r²SCAN gives Au$_{2}$Ca$_{6}$Si$_{9}$ (Fmm2) a formation energy of -0.6 eV per atom.
r²SCAN gives Ga$_{6}$Sc (P4/nbm) a net magnetic moment of 0.0 μB per atom.
r²SCAN predicts that nickel diphosphide (NiP$_{2}$) (Pnnm) has a net magnetic moment of 0.0 μB per atom.
r²SCAN predicts that Na3LiW2Mo4Se8 (P-1) has a volume of 20 Å³ per atom.
r²SCAN predicts that oxygen in an interstitial position (O$_{\mathrm{i}}$) in GaGeTi$_{4}$ (P$\bar{6}$m2) has a binding energy of one added O atom of 3.58 eV, a volume that one added O atom takes up of 7.7 Å³ and a change of the cell's net moment with one O atom added of -3.39 μB.
When ZnSnAs2 (I-42d) is measured, the formation enthalpy is -58.6 kJ/mol, or -0.152 eV/atom. r²SCAN predicts that chalcopyrite zinc tin arsenide has a formation energy of -0.3 eV per atom.
r2SCAN+rVV10 gives tin diselenide (SnSe$_{2}$) (P4$_{2}$/nmc) a bulk modulus of 28 GPa.
r²SCAN gives barium ruthenate (BaRuO$_{3}$) (P321) a shear modulus of 31 GPa and a Young's modulus of 83 GPa.